Computed values

formula & symmetry & system & theory & remark & result \\
\hline
InGaPSb(11-20) & No. 156 & 4.2 Å film & GGA-PBEsol & - & calculated direct band gap 1.590 eV \\
PtAu(11-20) & No. 187 & 7.0 Å film & r²SCAN & doubtful & electronic density of states near the Fermi level (within about 0.2 eV) 0.647 states/eV per atom \\